Computed values

Within PBE+U, Ca2MnSn2O7 (space group No. 113) is found to have a ΔH_f of -2.33 eV atom⁻¹.
Ge4SSe2Te (space group Pm) (+0.75% biaxial strain in the (001) plane) was studied in rVV10, where its maximum first-shell Te–neighbour separation r_max equals 2.845 Å and its strain perpendicular to the (001) plane equals -0.423 %.
Within PET-OMAD-S (machine-learned potential), CsNaCl2 (space group No. 166) (+3% (0001) biaxial strain) is found to have a volume per atom of 31.3 Å3/atom.
WMoCo6 (space group No. 187) (at p = 20 GPa) was studied in EAM (force field), where its volume per atom equals 11.1 Å3/atom.